Within rev-vdW-DF2, FGe2N [Aem2, No. 39] is found to have a me* of 0.30 m0.

Within PBE+D3(BJ), demicheleite-(Br) (bismuth sulfobromide) (-1.5% biaxial strain parallel to (100)) (remark: doubtful) is found to have a me* of 0.37 m0.